Calculated properties

triclinic C7H17EuO11 [#2]
functional: r2SCAN+rVV10
shortest H–O bond length: 0.98 Å
shortest H–C bond length: 1.09 Å
shortest C–O bond length: 1.25 Å
shortest Eu–O bond length: 2.32 Å